Relaxed structures from a DFT study of Mo on Si's site at the 30° Shockley partial in Si (Fd-3m)

They can include metastable forms and reference structures, such as a clean host or a free molecule. Learned potentials proposed many of the starting structures, and made any amorphous part.

The defect in the perfect supercell (MoSi575, net moment 2 μB), relaxed in r2SCAN:
576
Lattice="20.0042 -18.8602 0 20.0042 18.8602 0 0 0 15.3993" pbc="T T T"
Si 20.005 -16.502 0
Si 22.227 -15.717 0
Si 15.559 -13.358 0
Si 22.226 -13.359 0.001
Si 17.782 -12.573 0
Si 24.449 -12.574 0.001
Si 11.114 -10.215 0
Si 17.781 -10.216 0
Si 24.448 -10.216 0
Si 13.336 -9.43 0
Si 20.004 -9.43 0
Si 26.671 -9.431 0.001
Si 13.336 -7.073 0
Si 20.003 -7.073 0
Si 26.655 -7.073 0.009
Si 8.892 -6.286 0
Si 15.558 -6.287 0
Si 22.225 -6.287 0
Si 28.874 -6.283 0.017
Si 8.891 -3.929 0
Si 15.559 -3.93 0
Si 22.226 -3.929 0
Si 28.891 -3.926 0
Si 35.566 -3.926 0.003
Si 4.446 -3.143 0
Si 11.114 -3.144 0
Si 17.782 -3.144 0
Si 24.448 -3.143 0
Si 31.107 -3.125 0.017
Si 4.446 -0.786 0
Si 11.114 -0.786 0
Si 17.782 -0.787 0
Si 24.449 -0.785 0
Si 31.112 -0.769 0.009
Si 37.788 -0.784 0.001
Si 0.002 0.001 0.001
Si 6.668 -0.001 0
Si 13.336 -0.001 0
Si 20.004 0 0
Si 26.672 0.001 0
Si 33.341 0.002 0.001
Si 6.668 2.356 0
Si 13.336 2.357 0
Si 20.005 2.357 0
Si 26.672 2.359 0
Si 33.34 2.359 0
Si 8.89 3.141 0.001
Si 15.56 3.141 0
Si 22.227 3.143 0
Si 28.894 3.146 0
Si 35.563 3.145 0.001
Si 8.89 5.498 0.001
Si 15.561 5.497 0.001
Si 22.227 5.501 0
Si 28.895 5.503 0
Si 11.113 6.284 0.001
Si 17.782 6.285 0
Si 24.45 6.287 0
Si 31.118 6.288 0
Si 11.112 8.64 0.003
Si 17.784 8.643 0
Si 24.45 8.645 0
Si 13.342 9.404 0.008
Si 20.006 9.43 0
Si 26.673 9.431 0
Si 20.008 11.787 0
Si 26.673 11.788 0
Si 15.585 12.577 0.008
Si 22.23 12.574 0
Si 22.228 14.931 0
Si 17.784 15.718 0.001
Si 13.381 11.756 0.072
Si 18.893 -15.717 1.925
Si 18.892 -13.359 1.925
Si 25.561 -13.36 1.925
Si 14.447 -12.572 1.925
Si 21.115 -12.574 1.925
Si 14.447 -10.215 1.925
Si 21.114 -10.217 1.925
Si 27.783 -10.217 1.926
Si 10.002 -9.43 1.925
Si 16.67 -9.43 1.925
Si 23.337 -9.431 1.926
Si 10.003 -7.072 1.925
Si 16.669 -7.073 1.925
Si 23.329 -7.073 1.928
Si 30.004 -7.075 1.927
Si 12.225 -6.287 1.925
Si 18.892 -6.287 1.925
Si 25.549 -6.286 1.932
Si 32.223 -6.283 1.944
Si 5.557 -3.929 1.925
Si 12.225 -3.929 1.925
Si 18.893 -3.93 1.925
Si 25.558 -3.928 1.926
Si 32.23 -3.926 1.927
Si 7.78 -3.143 1.925
Si 14.447 -3.144 1.925
Si 21.115 -3.143 1.925
Si 27.781 -3.142 1.926
Si 34.453 -3.142 1.926
Si 1.113 -0.785 1.925
Si 7.78 -0.786 1.925
Si 14.448 -0.786 1.925
Si 21.115 -0.786 1.925
Si 27.782 -0.783 1.926
Si 34.452 -0.785 1.926
Si 3.335 0 1.925
Si 10.002 -0.001 1.925
Si 16.671 -0.002 1.925
Si 23.338 0 1.925
Si 30.001 0.011 1.932
Si 36.675 0.001 1.925
Si 3.334 2.358 1.925
Si 10.002 2.356 1.925
Si 16.671 2.356 1.925
Si 23.338 2.358 1.925
Si 30.004 2.366 1.928
Si 36.674 2.358 1.925
Si 5.557 3.143 1.925
Si 12.225 3.141 1.926
Si 18.893 3.143 1.925
Si 25.561 3.144 1.925
Si 32.229 3.145 1.926
Si 12.225 5.497 1.926
Si 18.894 5.5 1.925
Si 25.561 5.501 1.925
Si 32.229 5.502 1.925
Si 7.779 6.286 1.925
Si 14.451 6.274 1.93
Si 21.116 6.287 1.925
Si 27.784 6.288 1.925
Si 14.454 8.628 1.934
Si 21.117 8.644 1.925
Si 27.784 8.645 1.925
Si 10.001 9.429 1.926
Si 16.672 9.429 1.925
Si 23.339 9.43 1.925
Si 16.688 11.787 1.934
Si 23.341 11.788 1.925
Si 18.906 12.574 1.93
Si 25.563 12.574 1.925
Si 18.896 14.932 1.926
Si 21.118 15.718 1.926
Si 20.004 -16.503 3.85
Si 11.114 -10.215 3.85
Si 17.781 -10.216 3.85
Si 13.336 -9.43 3.85
Si 13.335 -7.072 3.85
Si 8.892 -6.286 3.85
Si 15.558 -6.287 3.85
Si 8.892 -3.929 3.85
Si 15.559 -3.93 3.85
Si 28.895 -3.929 3.849
Si 11.114 -3.144 3.85
Si 17.781 -3.145 3.849
Si 11.114 -0.787 3.85
Si 17.782 -0.788 3.849
Si 37.787 -0.786 3.85
Si 0.001 0 3.85
Si 20.004 0 3.85
Si 20.005 2.357 3.85
Si 22.227 3.143 3.85
Si 8.891 5.5 3.85
Si 22.228 5.501 3.85
Si 24.45 6.287 3.85
Si 24.451 8.645 3.85
Si 13.336 9.429 3.85
Si 26.673 9.431 3.849
Si 26.674 11.789 3.849
Si 15.56 12.574 3.849
Si 17.783 15.717 3.85
Si 22.227 -15.717 3.85
Si 15.558 -13.359 3.85
Si 22.227 -13.359 3.85
Si 17.781 -12.573 3.85
Si 24.449 -12.574 3.85
Si 24.449 -10.216 3.85
Si 20.003 -9.43 3.85
Si 26.671 -9.43 3.85
Si 20 -7.073 3.851
Si 26.669 -7.073 3.851
Si 22.221 -6.287 3.853
Si 28.892 -6.287 3.85
Si 22.225 -3.929 3.85
Si 35.564 -3.929 3.85
Si 4.447 -3.143 3.85
Si 24.448 -3.142 3.851
Si 31.117 -3.141 3.85
Si 4.447 -0.785 3.85
Si 24.448 -0.785 3.85
Si 31.117 -0.783 3.851
Si 6.669 0 3.85
Si 13.337 -0.001 3.85
Si 26.671 0.002 3.851
Si 33.34 0.001 3.85
Si 6.668 2.357 3.85
Si 13.337 2.356 3.85
Si 26.672 2.359 3.85
Si 33.34 2.359 3.85
Si 8.891 3.143 3.85
Si 15.561 3.138 3.852
Si 28.893 3.149 3.852
Si 35.563 3.144 3.85
Si 15.563 5.493 3.854
Si 28.894 5.505 3.851
Si 11.114 6.285 3.85
Si 17.783 6.285 3.85
Si 31.117 6.288 3.85
Si 11.114 8.643 3.85
Si 17.783 8.643 3.85
Si 20.006 9.429 3.85
Si 13.337 11.787 3.86
Si 20.013 11.787 3.854
Si 22.233 12.574 3.852
Si 22.229 14.931 3.85
Si 18.893 -15.717 5.775
Si 18.892 -13.359 5.775
Si 25.561 -13.359 5.775
Si 14.447 -12.573 5.775
Si 21.115 -12.574 5.775
Si 14.447 -10.216 5.775
Si 21.115 -10.216 5.775
Si 27.783 -10.216 5.775
Si 10.002 -9.429 5.775
Si 16.669 -9.43 5.775
Si 23.337 -9.43 5.775
Si 10.003 -7.072 5.775
Si 16.667 -7.073 5.775
Si 23.335 -7.073 5.775
Si 30.005 -7.073 5.775
Si 12.225 -6.287 5.775
Si 18.889 -6.287 5.775
Si 25.558 -6.286 5.775
Si 32.226 -6.285 5.775
Si 5.558 -3.929 5.775
Si 12.225 -3.93 5.775
Si 18.892 -3.93 5.775
Si 25.561 -3.929 5.775
Si 32.228 -3.927 5.775
Si 7.781 -3.143 5.775
Si 14.447 -3.144 5.775
Si 21.114 -3.143 5.775
Si 27.784 -3.143 5.775
Si 34.452 -3.143 5.775
Si 1.112 -0.786 5.775
Si 7.78 -0.786 5.775
Si 14.448 -0.787 5.775
Si 21.115 -0.786 5.775
Si 27.783 -0.786 5.775
Si 34.452 -0.785 5.775
Si 3.335 0 5.775
Si 10.003 0 5.775
Si 16.672 -0.004 5.775
Si 23.337 0.001 5.775
Si 30.005 0.003 5.775
Si 36.675 0 5.775
Si 3.334 2.358 5.775
Si 10.003 2.357 5.775
Si 16.673 2.352 5.775
Si 23.338 2.358 5.775
Si 30.005 2.36 5.775
Si 36.674 2.358 5.775
Si 5.557 3.143 5.775
Si 12.225 3.142 5.775
Si 18.894 3.142 5.775
Si 25.56 3.145 5.775
Si 32.228 3.145 5.775
Si 12.225 5.5 5.775
Si 18.895 5.5 5.775
Si 25.561 5.502 5.775
Si 32.229 5.502 5.775
Si 7.779 6.287 5.775
Si 14.448 6.284 5.775
Si 21.117 6.286 5.775
Si 27.782 6.291 5.775
Si 14.449 8.643 5.774
Si 21.118 8.643 5.775
Si 27.784 8.647 5.775
Si 10.002 9.43 5.775
Si 16.671 9.43 5.775
Si 23.34 9.43 5.775
Si 16.672 11.787 5.774
Si 23.345 11.787 5.775
Si 18.895 12.574 5.775
Si 25.566 12.574 5.775
Si 18.894 14.931 5.775
Si 21.117 15.717 5.775
Si 20.004 -16.502 7.7
Si 22.227 -15.717 7.7
Si 15.558 -13.359 7.7
Si 22.227 -13.359 7.7
Si 17.781 -12.573 7.7
Si 24.449 -12.574 7.7
Si 11.113 -10.215 7.7
Si 17.781 -10.216 7.7
Si 24.449 -10.216 7.7
Si 13.336 -9.43 7.7
Si 20.003 -9.43 7.7
Si 26.671 -9.43 7.7
Si 13.336 -7.072 7.7
Si 20 -7.073 7.699
Si 26.669 -7.073 7.699
Si 8.892 -6.286 7.7
Si 15.558 -6.287 7.7
Si 22.221 -6.286 7.697
Si 28.892 -6.287 7.699
Si 8.891 -3.929 7.7
Si 15.559 -3.93 7.7
Si 22.225 -3.929 7.699
Si 28.895 -3.929 7.7
Si 35.564 -3.929 7.699
Si 4.447 -3.143 7.7
Si 11.114 -3.144 7.7
Si 17.781 -3.145 7.7
Si 24.448 -3.142 7.699
Si 31.117 -3.141 7.699
Si 4.447 -0.785 7.7
Si 11.114 -0.787 7.7
Si 17.782 -0.788 7.7
Si 24.448 -0.785 7.699
Si 31.117 -0.783 7.699
Si 37.786 -0.786 7.7
Si 0.001 0 7.7
Si 6.669 0 7.7
Si 13.337 -0.001 7.7
Si 20.004 0 7.7
Si 26.671 0.002 7.699
Si 33.34 0.001 7.699
Si 6.668 2.357 7.7
Si 13.337 2.356 7.699
Si 20.005 2.357 7.7
Si 26.672 2.359 7.699
Si 33.34 2.359 7.7
Si 8.891 3.143 7.7
Si 15.561 3.137 7.698
Si 22.227 3.143 7.7
Si 28.893 3.149 7.697
Si 35.563 3.144 7.7
Si 8.891 5.5 7.7
Si 15.563 5.493 7.696
Si 22.228 5.501 7.7
Si 28.894 5.505 7.699
Si 11.114 6.285 7.7
Si 17.783 6.285 7.699
Si 24.45 6.287 7.7
Si 31.117 6.288 7.7
Si 11.114 8.643 7.699
Si 17.783 8.643 7.699
Si 24.451 8.645 7.7
Si 13.336 9.428 7.7
Si 20.006 9.429 7.699
Si 26.673 9.431 7.7
Si 13.337 11.787 7.689
Si 20.013 11.787 7.695
Si 26.674 11.788 7.7
Si 15.561 12.574 7.699
Si 22.233 12.574 7.698
Si 22.229 14.931 7.699
Si 17.783 15.717 7.7
Si 18.893 -15.716 9.624
Si 18.892 -13.359 9.624
Si 25.561 -13.36 9.624
Si 14.447 -12.572 9.624
Si 21.115 -12.574 9.624
Si 14.447 -10.215 9.624
Si 21.114 -10.216 9.624
Si 27.783 -10.217 9.624
Si 10.002 -9.429 9.625
Si 16.67 -9.43 9.625
Si 23.337 -9.431 9.624
Si 10.003 -7.072 9.625
Si 16.669 -7.073 9.625
Si 23.33 -7.073 9.621
Si 30.004 -7.075 9.622
Si 12.225 -6.287 9.625
Si 18.892 -6.287 9.625
Si 25.549 -6.286 9.617
Si 32.223 -6.283 9.605
Si 5.557 -3.929 9.625
Si 12.225 -3.929 9.625
Si 18.893 -3.93 9.625
Si 25.558 -3.928 9.623
Si 32.231 -3.926 9.622
Si 7.78 -3.143 9.625
Si 14.447 -3.144 9.625
Si 21.115 -3.144 9.625
Si 27.781 -3.141 9.624
Si 34.453 -3.142 9.623
Si 1.113 -0.785 9.624
Si 7.78 -0.786 9.624
Si 14.448 -0.787 9.625
Si 21.116 -0.786 9.625
Si 27.782 -0.783 9.623
Si 34.452 -0.785 9.624
Si 3.335 0.001 9.624
Si 10.002 -0.001 9.624
Si 16.671 -0.002 9.625
Si 23.338 0 9.625
Si 30.001 0.011 9.617
Si 36.675 0.001 9.624
Si 3.334 2.358 9.624
Si 10.002 2.356 9.624
Si 16.671 2.355 9.624
Si 23.338 2.358 9.625
Si 30.004 2.366 9.621
Si 36.674 2.358 9.624
Si 5.557 3.143 9.624
Si 12.225 3.141 9.624
Si 18.893 3.143 9.625
Si 25.561 3.144 9.625
Si 32.229 3.145 9.624
Si 12.225 5.497 9.624
Si 18.894 5.5 9.624
Si 25.561 5.502 9.625
Si 32.229 5.502 9.624
Si 7.779 6.286 9.624
Si 14.451 6.274 9.62
Si 21.116 6.287 9.625
Si 27.784 6.288 9.625
Si 14.454 8.627 9.616
Si 21.117 8.644 9.624
Si 27.784 8.645 9.625
Si 10.001 9.429 9.623
Si 16.672 9.429 9.624
Si 23.339 9.43 9.624
Si 16.688 11.787 9.615
Si 23.341 11.788 9.624
Si 18.907 12.574 9.62
Si 25.563 12.574 9.625
Si 18.896 14.932 9.623
Si 21.118 15.718 9.624
Si 20.005 -16.502 11.549
Si 22.227 -15.717 11.549
Si 15.559 -13.358 11.549
Si 22.226 -13.359 11.549
Si 17.782 -12.573 11.549
Si 24.449 -12.574 11.549
Si 11.114 -10.215 11.55
Si 17.781 -10.216 11.549
Si 24.449 -10.216 11.549
Si 13.336 -9.43 11.55
Si 20.004 -9.43 11.55
Si 26.671 -9.431 11.549
Si 13.336 -7.073 11.55
Si 20.003 -7.073 11.55
Si 26.655 -7.072 11.54
Si 8.892 -6.286 11.55
Si 15.558 -6.287 11.55
Si 22.225 -6.287 11.55
Si 28.875 -6.283 11.533
Si 8.891 -3.929 11.55
Si 15.559 -3.93 11.55
Si 22.226 -3.929 11.549
Si 28.891 -3.926 11.549
Si 35.566 -3.926 11.546
Si 4.446 -3.143 11.55
Si 11.114 -3.144 11.55
Si 17.782 -3.144 11.55
Si 24.448 -3.143 11.549
Si 31.107 -3.125 11.533
Si 4.446 -0.786 11.549
Si 11.114 -0.786 11.549
Si 17.782 -0.787 11.549
Si 24.449 -0.785 11.549
Si 31.112 -0.77 11.54
Si 37.788 -0.784 11.549
Si 0.002 0.001 11.549
Si 6.668 -0.001 11.549
Si 13.336 -0.001 11.55
Si 20.004 0 11.549
Si 26.672 0.001 11.549
Si 33.341 0.002 11.549
Si 6.668 2.356 11.549
Si 13.336 2.357 11.55
Si 20.005 2.357 11.549
Si 26.672 2.359 11.549
Si 33.34 2.359 11.549
Si 8.89 3.141 11.549
Si 15.56 3.14 11.549
Si 22.227 3.143 11.55
Si 28.894 3.146 11.55
Si 35.563 3.145 11.549
Si 8.89 5.498 11.549
Si 15.561 5.497 11.549
Si 22.227 5.501 11.549
Si 28.895 5.503 11.55
Si 11.113 6.284 11.548
Si 17.782 6.285 11.549
Si 24.45 6.287 11.549
Si 31.118 6.287 11.55
Si 11.112 8.64 11.546
Si 17.783 8.643 11.549
Si 24.45 8.645 11.549
Si 13.342 9.404 11.541
Si 20.006 9.43 11.549
Si 26.673 9.431 11.55
Si 13.381 11.756 11.478
Si 20.009 11.787 11.549
Si 26.673 11.788 11.55
Si 15.585 12.577 11.541
Si 22.23 12.574 11.549
Si 22.228 14.931 11.55
Si 17.784 15.718 11.548
Si 18.896 -15.712 13.474
Si 18.894 -13.356 13.474
Si 25.555 -13.366 13.474
Si 14.447 -12.573 13.474
Si 21.117 -12.572 13.475
Si 14.447 -10.216 13.474
Si 21.116 -10.215 13.474
Si 27.773 -10.232 13.475
Si 10.002 -9.43 13.474
Si 16.67 -9.43 13.475
Si 23.338 -9.429 13.474
Si 10.003 -7.072 13.474
Si 16.669 -7.073 13.475
Si 23.337 -7.072 13.475
Si 29.919 -7.103 13.474
Si 12.225 -6.287 13.475
Si 18.892 -6.287 13.475
Si 25.559 -6.286 13.474
Mo 32.229 -6.286 13.475
Si 5.558 -3.929 13.474
Si 12.225 -3.929 13.474
Si 18.893 -3.93 13.475
Si 25.559 -3.928 13.474
Si 32.229 -3.836 13.474
Si 7.78 -3.143 13.474
Si 14.448 -3.144 13.474
Si 21.115 -3.143 13.475
Si 27.782 -3.142 13.474
Si 34.472 -3.126 13.474
Si 1.111 -0.787 13.474
Si 7.78 -0.786 13.474
Si 14.448 -0.787 13.474
Si 21.116 -0.786 13.474
Si 27.783 -0.784 13.474
Si 34.463 -0.77 13.474
Si 3.333 -0.002 13.474
Si 10.003 0 13.474
Si 16.671 -0.002 13.474
Si 23.338 0 13.474
Si 30.005 0.002 13.474
Si 36.684 0.01 13.474
Si 3.332 2.355 13.474
Si 10.002 2.357 13.474
Si 16.671 2.355 13.475
Si 23.338 2.358 13.474
Si 30.006 2.36 13.475
Si 36.678 2.365 13.474
Si 5.554 3.138 13.475
Si 12.225 3.143 13.474
Si 18.893 3.143 13.474
Si 25.561 3.144 13.475
Si 32.229 3.144 13.474
Si 12.225 5.501 13.474
Si 18.894 5.5 13.474
Si 25.561 5.502 13.474
Si 32.229 5.502 13.474
Si 7.773 6.274 13.475
Si 14.45 6.283 13.474
Si 21.116 6.287 13.474
Si 27.783 6.288 13.474
Si 14.452 8.64 13.474
Si 21.117 8.644 13.474
Si 27.784 8.645 13.474
Si 9.992 9.405 13.474
Si 16.673 9.428 13.474
Si 23.339 9.43 13.474
Si 16.676 11.785 13.474
Si 23.341 11.788 13.474
Si 18.896 12.572 13.474
Si 25.563 12.574 13.475
Si 18.893 14.93 13.474
Si 21.115 15.716 13.474
